Computed values

compound; space group; system; functional; result
Y₈Ag₂Ga; -; slab model of the (100) surface, thickness: approx. 8 Å, indexing: ordered cell; GGA-PBEsol; "lattice parameter a 5.115 Å; lattice constant b 6.834 Å; mean nearest-neighbour distance 2.923 Å; distance between the outermost atomic planes 6.191 Å"
Pd20Te7; R-3; Ag substituting for Pd (site 3 of 4), 1 in 20; r²SCAN; "lattice parameter a 11.96 Å; unit cell dimension c 11.26 Å; lattice volume change on a per-atom basis 0.680 %"
B8 MgTe; -; tin replacing magnesium (Sn(Mg)), sublattice concentration 1/24; GGA-PBEsol; "lattice parameter a 4.189 Å; unit cell dimension c 6.857 Å; average bond length at the dopant site (6 nearest neighbors) 3.067 Å; lattice volume change on a per-atom basis 1.152 %"
quadruple perovskite GdMn₄Cu₃O₁₂; -; -; GGA-PBEsol; lattice parameter a 7.182 Å
Na₂Li₂SrP₂; R-3m; nickel replacing lithium (Ni(Li)), sublattice concentration 1/14; r²SCAN; "lattice parameter a 4.417 Å; unit cell dimension c 25.73 Å; average bond length at the dopant site (3 nearest neighbors) 2.405 Å; lattice volume change on a per-atom basis -0.729 %"
A15 V3Ir; Pm-3n; As substituting for Ir, 1 in 8; r²SCAN; "lattice parameter a 4.750 Å; average bond length at the dopant site (12 nearest neighbors) 2.641 Å; lattice volume change on a per-atom basis -0.352 %"
Ti₂AlN MAX phase; -; sodium replacing aluminum (Na(Al)), sublattice concentration 1/8; r²SCAN; "lattice parameter a 2.993 Å; unit cell dimension c 13.74 Å; average bond length at the dopant site (12 nearest neighbors) 2.955 Å; lattice volume change on a per-atom basis 1.944 %"
Hf4C2SbTe; P-6m2; Si substituting for C, 1 in 8; r²SCAN; "lattice parameter a 3.530 Å; unit cell dimension c 13.33 Å; average bond length at the dopant site (6 nearest neighbors) 2.521 Å; lattice volume change on a per-atom basis 2.990 %"